According to the RPA on two polymorphs, alpha-Zn3(PO4)2 [C2/c] has a correction by the RPA to the energy above the start of 0.0 meV per atom and an energy above the start by the RPA of 0.0 meV per atom.
According to the RPA on two polymorphs, rhombohedral iron(III) fluoride [R3̄c, #167] has a correction by the RPA to the energy above the start of 0.0 meV per atom and an energy above the start by the RPA of 0.0 meV per atom.